{"formula": "reaction Me-amd* → CH3NC(CH3)NCH2* + H* on Ni-terminated δ-Ni2Si(100) (axes b < a < c)", "case": "Me-amd: N,N'-dimethylacetamidinate", "xc": "r2SCAN+rVV10//rev-vdW-DF2", "remark": "not checked against measurements", "energy change of the surface reaction, each species adsorbed on its own [eV]": 0.16}
{"formula": "gas-phase reaction Pb(OtBu)2 → Pb(OH)(OtBu) + Me2C=CH2", "xc": "PBE0-D3(BJ)", "absolute value of the TS imaginary frequency [1/cm]": 1809, "C-H distance of the breaking bond at the TS [Å]": 1.358, "O-C distance of the breaking bond at the TS [Å]": 1.978, "d(O-H) of the forming bond in the transition state [Å]": 1.268}
{"formula": "a single Cu adatom on one layer of pseudomorphic Pd on Ru(0001)", "xc": "transition-state theory on PBEsol with r2SCAN+rVV10's prefactor", "remark": "not checked against measurements; the added element's arrangement is assumed", "k_hop per path along the easiest direction (T = 25 °C) [s⁻¹]": 3.8e+10, "k_hop per path along the easiest direction (T = 100 °C) [s⁻¹]": 8.4e+10}
{"formula": "amorphous In-Ga-Zn-O (In:Ga:Zn = 4:2:3)", "case": "O atom (neighbours Ga at 1.86 Å (which has 4 O), Ga at 1.90 Å (4 O), In at 2.18 Å (5 O); 2.46 Å from the defect) at an O vacancy (charge 0; the missing O was bonded to 3 In; nearest metals In at 1.6 Å, In at 2.0 Å, In at 2.2 Å, Ga at 3.0 Å and Zn at 3.2 Å)", "xc": "r2SCAN", "remark": "not checked against measurements; a learned potential made the glass; with the core hole its sign may differ", "initial-state O 1s binding energy relative to the average for oxygen in the defect-free film [eV]": 0.32, "initial-state chemical shift of the O 1s XPS binding energy from the same atom's defect-free value [eV]": 0.41}